Computed values

Task: estimate the GGA-PBE result for a (10-11)-oriented surface of hexagonal-diamond Ge (film thickness: 7.8 Å, termination: H).
Answer: E_surf with the bulk solid and H2 molecules as reference states 0.380 J/m2

Q: What does r²SCAN give for a (110)-oriented surface of 3C-SiC (film thickness: 12.4 Å, termination: H) (remark: doubtful: it includes the strain energy of another functional's geometry)?
A: The E_surf with the bulk solid and H2 molecules as reference states is -0.045 J/m2.

Q: What does GGA-PBE give for a (110)-oriented surface of zinc blende Si0.5Ge0.5 (film thickness: 7.9 Å, termination: H)?
A: The E_surf with the bulk solid and H2 molecules as reference states is 0.218 J/m2.

Task: estimate the GGA-PBE result for a (110)-oriented surface of Si (film thickness: 5.8 Å, termination: H) (remark: doubtful: it includes the strain energy of another functional's geometry).
Answer: E_surf with the bulk solid and H2 molecules as reference states 0.140 J/m2

Task: estimate the GGA-PBE result for a (11-20)-oriented surface of GeSi5 in P3m1, #156 (film thickness: 7.8 Å, termination: H).
Answer: E_surf with the bulk solid and H2 molecules as reference states 0.153 J/m2

Task: estimate the SevenNet-0 (machine-learned potential) result for a (100)-oriented surface of ordered Ge0.8Si0.2 in C2/m, #12 (film thickness: 17.1 Å, termination: H).
Answer: E_surf with the bulk solid and H2 molecules as reference states 0.252 J/m2

Q: What does GGA-PBE give for a (110)-oriented surface of ordered Sn0.5Ge0.25Si0.25 in C2/m, #12 (film thickness: 12.2 Å, termination: H)?
A: The E_surf with the bulk solid and H2 molecules as reference states is 0.418 J/m2.

Q: What does MACE-MPA-0 (machine-learned potential) give for the (10-10) surface of Ge3Sn in P-3m1 (10.8 Å film, hydrogen-capped)?
A: The E_surf with the bulk solid and H2 molecules as reference states is 0.255 J/m2.

Task: estimate the SevenNet-0 (machine-learned potential) result for the (110) surface of SnGe in F-43m (8.8 Å film, hydrogen-capped).
Answer: E_surf with the bulk solid and H2 molecules as reference states 0.206 J/m2

Task: estimate the WC result for the (110) surface of zinc-blende SnC in F-43m (7.2 Å film, hydrogen-capped) (remark: doubtful: it includes the strain energy of another functional's geometry).
Answer: E_surf with the bulk solid and H2 molecules as reference states -0.283 J/m2

Task: estimate the GGA-PBE result for a (110)-oriented surface of alpha-Sn (film thickness: 11.6 Å, termination: H).
Answer: E_surf with the bulk solid and H2 molecules as reference states 0.482 J/m2

Q: What does GGA-PBE give for a (010)-oriented surface of SnSi2Ge3 in Cm, #8 (film thickness: 6.1 Å, termination: H) (remark: doubtful: it includes the strain energy of another functional's geometry)?
A: The E_surf with the bulk solid and H2 molecules as reference states is 0.250 J/m2.

Q: What does MACE-MPA-0 (machine-learned potential) give for a (110)-oriented surface of ordered Ge0.875Si0.125 in C2/m, #12 (film thickness: 13.0 Å, termination: H)?
A: The E_surf with the bulk solid and H2 molecules as reference states is 0.267 J/m2.

Task: estimate the GGA-PBE result for the (100) surface of SnSi in Pmma (4.3 Å film, hydrogen-capped).
Answer: E_surf with the bulk solid and H2 molecules as reference states 0.251 J/m2

Q: What does GGA-PBE give for a (100)-oriented surface of SnGeSi in C2/m, #12 (film thickness: 12.4 Å, termination: H) (remark: doubtful: it includes the strain energy of another functional's geometry)?
A: The E_surf with the bulk solid and H2 molecules as reference states is 0.317 J/m2.

Task: estimate the PET-MAD-S 1.6 (machine-learned potential) result for a (110)-oriented surface of cubic diamond (C) (film thickness: 3.8 Å, termination: H).
Answer: E_surf with the bulk solid and H2 molecules as reference states -0.682 J/m2